CaIr2Zn3 [P6/mmm, hexagonal] / r²SCAN / color coordinate L* 80 / a* value 3 / CIELAB b* 13 / colour coordinate C* (CIELAB) 13
CH7N5O3 [P-1, triclinic] / HSE / theoretical Eg (direct) 5.32 eV / theoretical E_gap with SO coupling 5.20 eV
K3CeBr7 [Cm, monoclinic] / r2SCAN+rVV10 / distance to the convex hull 58 meV/atom / cohesive energy per atom 3.45 eV/atom / calculated density 3.48 g cm⁻³
C14H32B2MnO18 [P-1, triclinic] / r2SCAN+rVV10 / 2p orbital population per C atom (occupied states) 2.6 / C 2p-band center vs. VBM (occupied states) -5.65 eV / 2p orbital population per O atom (occupied states) 4.9 / O 2p-band center vs. VBM (occupied states) -5.71 eV
TbY3V4O16 [C222] / r²SCAN / electron effective mass along [100] 1.0 m_0 / conduction-band effective mass along b 1.4 m_0 / electron effective mass along c 1.4 m_0
C13H8N2O5 [P-1, triclinic] / r2SCAN+rVV10 / electron effective mass 7.30 m_0
C14H34B18CoOS4 [P1, triclinic] / r2SCAN+rVV10 / magnitude of CQ(O) 8.04 MHz / frequency of the uppermost O NQR line 2.20 MHz
NaInI2 [R3m, rhombohedral] / r2SCAN+rVV10 / electron effective mass 0.85 m_0
YGaTe3 [Ama2, orthorhombic] / r2SCAN+rVV10 / shortest Ga–Te distance 2.58 Å / shortest Y–Te distance 3.02 Å
LaMgH5 [Cmcm, orthorhombic] / r²SCAN / electron effective mass 0.55 m_0
Sc5GaAl4 [P4/mmm, tetragonal] / r²SCAN / 3p orbital population per Al atom (occupied states) 2.4 / centre of gravity of the occupied Al 3p states with respect to the Fermi energy -2.78 eV
Zr2Ga3Al3 [Pmmm] / r²SCAN / incompressibility 106 GPa
CsCr3S5 [C2/m, monoclinic] / r²SCAN / theoretical Eg (direct) 1.43 eV
A7 P [R-3m, rhombohedral] / r2SCAN+rVV10 / ε2 at 0.5 eV excluding the intraband (Drude) term 19 / ε2 at 0.75 eV excluding the intraband (Drude) term 36 / ε2 at 1 eV excluding the intraband (Drude) term 49 / ε2 at 1.25 eV excluding the intraband (Drude) term 49 / ε2 at 1.5 eV excluding the intraband (Drude) term 44 / ε2 at 2 eV excluding the intraband (Drude) term 37
BaIn2UBr8 [P2/m] / r2SCAN+U / [10−1] hole mass 1.5 m_0 / hole effective mass at 7° from [101] 3.5 m_0 / mh* (∥ b) 10 m_0
Ra2AgCl6 [P2_1/c, monoclinic] / r2SCAN+rVV10 / electric field gradient Vzz at Ag -7.65 ×10²¹ V/m² / Ag quadrupolar asymmetry parameter ηQ 0.04 / electric field gradient Vzz at Ra 9.41 ×10²¹ V/m² / Ra quadrupolar asymmetry parameter ηQ 0.67